Formula	Space group	System	Method	Remark	Result
GaAlBAs3	Cm, monoclinic	-	DFT-PBEsol	-	average volume per atom 19.4 Å3/atom
Zr3Pd2Pt2As4	Fmm2, orthorhombic	-	DFT-PBEsol	-	effective mass of electrons 0.37 m₀
Hf2Se3	C2/c, monoclinic	-	DFT-r2SCAN	-	E_form -1.38 eV atom⁻¹
EuCu2Si2	I4/mmm	(100) surface, 4.0 Å film	LDA (VWN)	-	theoretical band-gap energy 0.00 eV
Pd5NiGeSi2(010) surface	Amm2, orthorhombic	11.3 Å film	HSE03	-	theoretical band-gap energy 0.00 eV
KLiO(001) surface	Cmce, orthorhombic	12.8 Å film	r2SCAN+D3(BJ)-ATM	-	ionisation energy 4.35 eV
YIn3N4	Pm-3m, cubic	neutral nitrogen vacancy (next to 6 In), 32-atom cell, from the pure elements	DFT (LDA)	doubtful: it includes the strain energy of another functional's geometry	E_form 1.47 eV
Li5NBr2	Immm, orthorhombic	neutral nitrogen antisite on the bromine site, 40-atom cell	DSH	doubtful	theoretical largest energy gap near the Fermi level 3.240 eV
MgY2	P4/mmm, tetragonal	zirconium substituting for yttrium (13-fold site), 1 in 16	DFT-r2SCAN	-	energy of substitution 0.56 eV
NbRhAu(110) surface	I4mm, tetragonal	11.9 Å film	PET-MAD-S 1.6 (machine-learned potential)	-	surface formation energy 1.78 J/m2
Y2S2Se	Immm, orthorhombic	-	MVS	-	effective mass of electrons 0.49 m₀
CeRu4Sn6(001) surface	I-42m, tetragonal	4.9 Å film	DFT-PBEsol	-	theoretical band-gap energy 0.00 eV
MgPt8	I4/mmm, tetragonal	copper substituting for platinum (next to 1 Mg and 11 Pt), 1 in 24	DFT-HSE06	-	D(E) averaged from about 0.4 eV below to about 0.4 eV above EF 0.689 states/eV per atom
Ca2RuIr3Si4	P-4m2	La substituting for Ca, 1 in 8	DFT-r2SCAN	-	D(E) averaged from about 0.4 eV below to about 0.4 eV above EF 0.430 states/eV per atom
CaCu2Zn2(100) surface	I4/mmm, tetragonal	6.2 Å film	HSEsol	doubtful: it includes the strain energy of another functional's geometry	surface formation energy 1.00 J/m2
Nb5Pd2	I4/mmm, tetragonal	neutral hydrogen interstitial, 35-atom cell, Nb-rich	DFT-r2SCAN	-	E_form -0.36 eV
ZrMoSi(001) surface	Pnma, orthorhombic	16.3 Å film	optB88-vdW	-	D(E) averaged from about 0.2 eV below to about 0.2 eV above EF 0.570 states/eV per atom
RhCo2Al3	P4/mmm, tetragonal	neutral rhodium vacancy, 24-atom cell, from the pure elements	DFT-r2SCAN	doubtful	E_form 2.48 eV
Nb3WV2C6	Pm, monoclinic	zirconium substituting for niobium (site 3 of 3), 1 in 6	DFT-r2SCAN	-	a 5.395 Å; unit-cell edge length b 3.099 Å; cell length c 7.525 Å; average distance from the impurity site to the 6 nearest atoms 2.271 Å; lattice volume change on a per-atom basis 1.266 %
ordered CdS0.5Se0.5	Pmm2, orthorhombic	indium substituting for cadmium (site 5 of 6), 1 in 16	DFT (LDA)	doubtful: it includes the strain energy of another functional's geometry	energy of substitution 0.54 eV
PtPd5Ag4	P4/mmm	(110) surface, 5.9 Å film	DFT-HSE06	doubtful: it includes the strain energy of another functional's geometry	surface formation energy 1.25 J/m2
Ga5Al3N7P	Cm, monoclinic	indium substituting for aluminum (site 2 of 3), 1 in 6	DFT-HSE06	-	theoretical largest energy gap near the Fermi level 0.793 eV; theoretical energy separation between the highest filled and lowest empty states 0.793 eV
CdNiC2O6	R-3	-	DFT (LDA)	-	theoretical largest energy gap near the Fermi level 1.346 eV; theoretical energy separation between the highest filled and lowest empty states 1.346 eV
Au3Cu3Ga	P63/m	-	DFT-PBEsol	-	D(E) averaged from about 0.4 eV below to about 0.4 eV above EF 0.288 states/eV per atom